Simulation summary

compound & space group & method & N(E) within ~0.2 eV of E_F [states/eV per atom] & G_VRH [GPa] & polycrystalline Young's modulus (Hill) [GPa] & Voigt-Reuss-Hill Poisson ratio ν_VRH & polycrystalline P-wave velocity [km/s] & v_t (polycrystal) [km/s] \\
\hline
V2Co3Ni & Cmmm & PBEsol & 1.169 & 108.1 & 284.6 & 0.317 & 6.830 & 3.536 \\